First-principles data

Compound	Space group	System	Functional	Remark	Substitution energy E_sub [eV]
scandium rhodium arsenide ScRhAs	P31m	substitutional P on the As site (next to 6 Rh and 3 Sc), site fraction 1/9	PBEsol	-	-0.72
intermetallic YZr4Ru5	P4/mmm	substitutional Sc on the Y site, site fraction 1/4	r²SCAN	-	-0.51
B20 iron monosilicide	-	substitutional Cu on the Si site, site fraction 1/16	PBEsol	doubtful	2.48
YPtCuGa2	P4/nmm	Al substituting for Pt, 1 in 6	PET-OMAD-S (machine-learned potential)	-	1.41
Mg2Pt9Sb	P4/mmm	Li substituting for Mg, 1 in 8	r²SCAN	-	0.91
BaNb2O6 (barium metaniobate)	Pbam	substitutional Ru on the Nb site, site fraction 1/8	PET-OMat-S (machine-learned potential)	-	6.51
zirconium indium carbide Zr3InC	Cmcm	substitutional Ga on the In site, site fraction 1/6	HSE06	-	-0.39
Zr4CuP	P4/mcc	B substituting for P, 1 in 4	PBEsol	-	2.18
intermetallic Sc2Pd	Fd-3m	substitutional Ag on the Pd site, site fraction 1/8	LDA	doubtful: it includes the strain energy of another functional's geometry	1.40
calcium rhodium silver nitride Ca2RhAgN	P4/mmm	substitutional Cd on the Ca site, site fraction 1/12	PBEsol	-	2.00
Sc10In3Te3	P-62m	Al substituting for In, 1 in 6	r²SCAN+SOC	doubtful: it includes the strain energy of another functional's geometry	0.25
6R-tantalum diselenide	-	substitutional Ti on the Ta site (site 1 of 2), site fraction 1/8	MACE-MPA-0 (machine-learned potential)	doubtful: it includes the strain energy of another functional's geometry	-1.05